{"compound": "unfunctionalized GaN(10-10)", "system": "ordered monolayer of the amine C8H19N (R-NH2 → RNH2*, R = octyl), 2.43 molecules per nm², 2 per cell", "method": "r²SCAN+rVV10 on rev-vdW-DF2 geometries", "remark": "not checked against measurements; protons moved, so the layer isn't quite the equation's product", "monolayer formation energy per molecule from the uncoated substrate and the vapor (negative values favorable) [eV]": -2.63}
{"compound": "cubic OsAl", "space_group": "Pm-3m, no. 221", "system": "Mo_Os", "method": "optB86b-vdW on r²SCAN geometries", "remark": "not checked against measurements", "heat of solution of molybdenum (references: bulk Mo and bulk Os) [eV]": 0.81}